First-principles data

Within r2SCAN meta-GGA, a Zn atom (bonded to 4 O; 3.84 Å from the defect) at interstitial H (charge +1; as a hydroxyl; nearest metals Zn at 2.5 Å, Zn at 2.5 Å, In at 2.6 Å, Zn at 2.7 Å and Ga at 3.1 Å) in amorphous InGaZnO4 (remark: such values missed their lab check; a learned potential made the glass; includes a lasting rearrangement of the glass) is found to have a QCC C_Q for Zn-67 of 22.8 MHz and an EFG asymmetry parameter η of 0.00.